DFT results

When C on Si's site next to interstitial C in diamond cubic Si (space group Fd-3m) (charge 0, spin 1, about D2d symmetry, nucleus: C with 1 C at 1.42 Å and 2 Si at 1.90 Å, part of the defect and with the most spin, mean of 2 alike) is calculated with DFT-HSE06, the principal ¹³C hyperfine value (smallest in size) is -2.10 MHz, the principal ¹³C hyperfine value (middle in size) is -5.21 MHz, the principal ¹³C hyperfine value (largest in size) is 76.1 MHz and the core-polarization part of the isotropic ¹³C hyperfine coupling is -32.8 MHz. When gaseous AlH2(iBu) (name: dihydrido(isobutyl)aluminium) is calculated with r2SCAN-D4//ωB97X-D3(BJ) (remark: not checked against measurements), the adiabatic electron affinity is 0.43 eV and the anion vertical detachment energy is 1.05 eV.